the gas-phase ion-pair formation e⁻ + RhCp(CO)(PF3) → RhCp(CO)⁺ + PF3⁻ + e⁻ / PBE0-D3(BJ)//ωB97X-D3(BJ) (remark: not checked against measurements) / thermodynamic threshold (T = 0 K) 9.42 eV
the gas-phase dissociative electron attachment e⁻ + SH(NMe2) → S(NMe2)⁻ + H / ωB97M-V//ωB97X-D3(BJ) (remark: not checked against measurements) / thermodynamic threshold (T = 0 K) 1.76 eV
the gas-phase dissociative electron attachment e⁻ + SiI(OMe)2 → SiI(OMe) + OCH3⁻ / ωB97M-V//ωB97X-D3(BJ) (remark: not checked against measurements) / thermodynamic threshold (T = 0 K) 1.29 eV
gas-phase dissociative ionization e⁻ + AlCl3(py) → AlCl3⁺ + pyridine + 2 e⁻, py: pyridine / B2GP-PLYP-D3(BJ)//ωB97X-D3(BJ) (remark: not checked against measurements) / thermodynamic threshold (T = 0 K) 13.19 eV
gas-phase dissociative ionization e⁻ + mmp → CH3OCH2C(CH3)2⁺ + O + 2 e⁻, parent molecule: 1-methoxy-2-methyl-2-propoxyl radical / B2GP-PLYP-D3(BJ)//ωB97X-D3(BJ) (remark: not checked against measurements) / thermodynamic threshold (T = 0 K) 10.43 eV
gas-phase ion-pair formation e⁻ + CF3CH=CHF → CF3CCHF⁺ (rearranged) + H⁻ + e⁻, parent molecule: (E)-1,3,3,3-tetrafluoropropene / CCSD(T)//ωB97X-D3(BJ) (remark: not checked against measurements) / thermodynamic threshold (T = 0 K) 12.16 eV
gas-phase dissociative ionization e⁻ + TaMeCl2 → TaCl2 + CH3⁺ + 2 e⁻ / ωB97M-V//ωB97X-D3(BJ) (remark: not checked against measurements; a ground state's spin is unsure) / thermodynamic threshold (T = 0 K) 12.85 eV
NO + O⁻ channel of DEA to gaseous NO₂ / ωB97M-V//ωB97X-D3(BJ) (remark: not checked against measurements) / thermodynamic threshold (T = 0 K) 1.63 eV
electron-impact cracking of InF₂Cl gas to InFCl⁺ + F + 2e⁻ / r²SCAN-D4//ωB97X-D3(BJ) (remark: not checked against measurements) / thermodynamic threshold (T = 0 K) 12.98 eV
gas-phase dissociative electron attachment e⁻ + SiF3(NMe2) → SiF3⁻ + NMe2 / CCSD(T)//ωB97X-D3(BJ) (remark: not checked against measurements) / thermodynamic threshold (T = 0 K) 2.21 eV
ionizing electron–FeI₂(CO)₂ collision yielding a rearranged FeI₂(CO) cation, neutral CO and 2 free electrons in the gas phase / ωB97M-V//ωB97X-D3(BJ) (remark: not checked against measurements; a ground state's spin is unsure; spin-contaminated) / thermodynamic threshold (T = 0 K) 9.50 eV
dissociative attachment of a free electron to ZnH(SiH₃) (gas phase, products Zn(SiH₃)⁻ and H) / B2GP-PLYP-D3(BJ)//ωB97X-D3(BJ) (remark: not checked against measurements) / thermodynamic threshold (T = 0 K) 1.91 eV